| formula | space group | case | theory | remark | result |
|---|---|---|---|---|---|
| MoP | P-6m2 | cleavage on the (10-10) plane, WC-type structure, cut between atomic planes 1.87 Å apart, with P outermost on one side and Mo on the other | r2SCAN+rVV10 on r2SCAN geometries | not checked against measurements; r2SCAN probably overstates the clean faces' magnetism | ideal work of separation to form two surfaces relaxed with (1×1) periodicity 4.76 J/m^2; rigid W_sep (both faces together, unrelaxed) 5.74 J/m^2; rigid-block cohesive strength estimated at the separation of maximum traction in r2SCAN 40.6 GPa |
| niobium trialuminide (NbAl₃) | I4/mmm | cleavage along the (101) plane, tI8 D0₂₂, Al/Al termination, cut between layers 0.87 Å apart | r2SCAN meta-GGA | not checked against measurements; r2SCAN probably overstates the clean faces' magnetism | ideal work of separation to form two surfaces relaxed with (1×1) periodicity 4.60 J/m^2; rigid W_sep (both faces together, unrelaxed) 4.70 J/m^2; σ_max of the rigid traction–separation curve 28.7 GPa; opening displacement at peak traction 0.67 Å; rigid W_sep per broken bond 0.53 eV |
| zinc telluride (ZnTe) | F4̄3m | cleavage along the (100) plane, for a stepped cleave in a cell measuring 6.12 by 6.12 Å | HSE06 on r2SCAN geometries | not checked against measurements; the clean faces are a reconstruction, which may need heat to form; may depend on the slab's thickness | relaxed work of separation W_sep for the lowest-energy structure found with r2SCAN (both surfaces combined) 0.826 J/m^2 |
| iridium (Ir) | Fm3̄m | cleavage along the (110) plane, for a stepped cleave in a cell measuring 2.72 by 7.69 Å | RPBE on rescaled r2SCAN geometries | not checked against measurements; may be of another magnetic state | relaxed work of separation W_sep for the lowest-energy structure found with r2SCAN (both surfaces combined) 5.16 J/m^2 |
| tungsten disilicide (WSi₂) | I4/mmm | cleavage along the (111) plane, C11b-type structure, split across a 0.37 Å interlayer gap, exposing silicon on each face | RPBE on rescaled r2SCAN geometries | not checked against measurements | ideal work of separation to form two surfaces relaxed with (1×1) periodicity 4.42 J/m^2; rigid W_sep (both faces together, unrelaxed) 4.97 J/m^2; rigid-block cohesive strength estimated at the separation of maximum traction in r2SCAN 37.5 GPa |
| aluminum phosphide (AlP) | F4̄3m | cleavage along the (110) plane, both surfaces Al–P terminated, initial interplanar distance 1.94 Å at the cleavage plane | r2SCAN meta-GGA | not checked against measurements | ideal work of separation to form two surfaces relaxed with (1×1) periodicity 2.09 J/m^2; rigid W_sep (both faces together, unrelaxed) 3.17 J/m^2; σ_max of the rigid traction–separation curve 20.4 GPa; opening displacement at peak traction 0.64 Å; rigid W_sep per broken bond 2.10 eV |
| Ti₂AlC | P6₃/mmc | cleavage along the (0001) plane, MAX phase, Ti/Al cleavage between layers spaced 2.28 Å apart | r2SCAN+rVV10 on r2SCAN geometries | not checked against measurements; r2SCAN probably overstates the clean faces' magnetism | ideal work of separation to form two surfaces relaxed with (1×1) periodicity 4.28 J/m^2; rigid W_sep (both faces together, unrelaxed) 4.31 J/m^2; rigid-block cohesive strength estimated at the separation of maximum traction in r2SCAN 27.5 GPa |
| titanium monosilicide (TiSi) | Pnma | cleavage along the (100) plane, FeB-type structure, axes b < c < a, with a stepped cut in a cell of 4.99 × 7.26 Å | PBEsol on rescaled r2SCAN geometries | not checked against measurements; may be of another magnetic state | relaxed work of separation W_sep for the lowest-energy structure found with r2SCAN (both surfaces combined) 5.19 J/m^2 |
| copper (Cu) | Fm3̄m | brittle cleavage along a (100) sheet of Zn solutes occupying Cu lattice sites, Zn areal density 3.92 nm⁻², i.e. 1 per 4 in-plane primitive cells, uncharged cell, interlayer spacing 1.79 Å at the cut | RPBE on rescaled r2SCAN geometries | not checked against measurements | relaxed work of separation W_sep (both surfaces combined) 2.35 J/m^2 |
| titanium diboride (TiB₂) | P6/mmm | cleavage along the (101̄0) plane, AlB₂-type, stepped cleavage, 3.02 × 6.45 Å surface cell | PBEsol on rescaled r2SCAN geometries | not checked against measurements | relaxed work of separation W_sep for the lowest-energy structure found with r2SCAN (both surfaces combined) 9.24 J/m^2 |
| titanium dioxide (TiO₂) | I4₁/amd | cleavage along the (001) plane, O-terminated on both sides, anatase, cleavage through a 1.58 Å gap between atomic planes | r2SCAN+rVV10 on r2SCAN geometries | not checked against measurements | ideal work of separation to form two surfaces relaxed with (1×1) periodicity 2.71 J/m^2; rigid W_sep (both faces together, unrelaxed) 3.04 J/m^2; rigid-block cohesive strength estimated at the separation of maximum traction in r2SCAN 26.3 GPa |
| molybdenum (Mo) | Im3̄m | brittle cleavage along a (100) sheet of As solutes occupying Mo lattice sites, As areal density 2.52 nm⁻², i.e. 1 per 4 in-plane primitive cells, uncharged cell, interlayer spacing 1.58 Å at the cut | r2SCAN+rVV10 on r2SCAN geometries | not checked against measurements; r2SCAN probably overstates the clean faces' magnetism | relaxed work of separation W_sep (both surfaces combined) 6.46 J/m^2 |